Computed values

rMS-RPBEl gives Cl6MgSbTl [P312, no. 149] (remark: doubtful) an electron effective mass m* of 1.13 mₑ. r2SCAN+D4 gives In2GaBAs4 [Pmm2] (remark: doubtful: the gap is so narrow that the bands may be inverted) an electron effective mass m* of 0.03 mₑ. DFT-LDA predicts that CdS3Zn2 [P3m1, no. 156] (+2.4% biaxial strain in the (11-20) plane) has an electron effective mass m* of 0.14 mₑ. r2SCAN meta-GGA gives MnO2Se2Sr2Zn [Cm, no. 8] an electron effective mass m* of 0.24 mₑ. r2SCAN+D3(BJ)-ATM predicts that RbAlBrCl5 [P1] (remark: doubtful) has an electron effective mass m* of 3.20 mₑ. r2SCAN meta-GGA gives Na2S4SnZn [I-42m, no. 121] an electron effective mass m* of 0.28 mₑ. DFT-LDA gives Al2RuZr [F-43m, no. 216] (remark: doubtful) an electron effective mass m* of 0.28 mₑ. BLYP+D3(BJ) predicts that AlGaNP [Pmc2_1, no. 26] has an electron effective mass m* of 0.28 mₑ.